DFT results

## triclinic BaHSi$_{2}$B$_{2}$O$_{8}$F in #1
DFT-r2SCAN results
net spin moment: 0.00 μB/atom

## GdAgCd10O8S4 in P1
DFT-r2SCAN results
remark: the magnetic order is undecided
net spin moment: 0.29 μB/atom